Computed values

monoclinic P21/c ZrO<sub>2</sub> co-doped with La (12.5%) and W (6.25%) on the cation sublattice, no applied stress, one SQS realization with cell contents Zr<sub>26</sub>La<sub>4</sub>W<sub>2</sub>O<sub>64</sub> / r2SCAN+rVV10 (remark: the monoclinic phase is strongly distorted) / CN_eff(O): 2.9 / average length of bonds to O: 2.113 Å